Calculated properties

With DFT-LDA, we obtain for Hf$_3$S$_8$Sn (P$\bar{3}$m1, No. 164) (remark: doubtful: it includes the strain energy of another functional's geometry) a ΔE$_{mix}$ vs. P$\bar{3}$m1 HfS$_2$ and P$\bar{3}$m1 SnS$_2$ of 51.83 meV per atom.